Computed values

Crystal  Space group  Case  Functional  Remark  Mean spacing of the layers [Å]
Hf2Sn2Se3S5  Cm, #8  -  PBE+D3(BJ)  -  5.872
Bi5SbSeTe8  Cm, #8  -  PBE+D3(BJ)  -  10.04
NbOI2  C2, #5  -  r2SCAN+D3(BJ)  -  7.426
SnPtS2Se2  P2/m, #10  -  PBE+D3(BJ)  -  5.397
SnPtSSe3  C2/m, #12  -  rev-vdW-DF2  -  5.571
CoIrCl6  C2, #5  -  rev-vdW-DF2  -  5.595
SnGeSeTe  Pm  -  rev-vdW-DF2  -  11.61
SnSSe  C2/m, #12  -  PBE+D3(BJ)  -  5.938
Ge5SiAsP5  Cm, #8  -  PBE+D3(BJ)  -  6.084
SnGeSe4  P2/m, #10  -  PBE+D3(BJ)  -  5.919
Ge2SeTe  Pmc21, #26  isolated sheet, 3 ML  r2SCAN+rVV10  doubtful: the cells may differ in a second way, such as a distortion that only some of them made, so their differences needn't come from the stated change  6.020
HfTaSe4  P2/m  -  PBE+D3(BJ)  -  6.089
NbSnS4  P2/m, #10  -  PBE+D3(BJ)  -  5.588
WMoS2Se2  Pm, #6  -  r2SCAN+D3(BJ)  -  6.330
W2MoS3Se3  Cm  -  PBE+D3(BJ)  -  6.244
BiSbSe2Te  C2/m  -  PBE+D3(BJ)  -  9.605